Calculated properties

Crystal  Symmetry  Method  R(450 nm) [%]  R(550 nm) [%]  R(633 nm) [%]  R(650 nm) [%]
Y5NiRu4  P4/mmm  r²SCAN  38  43  52  54
ScCuAuGa  F-43m  r²SCAN  46  60  69  68
Mg2SnBi  P4/mmm  r2SCAN+rVV10  69  53  74  75
CeMg2Rh3  P-3m1  r²SCAN  53  57  57  58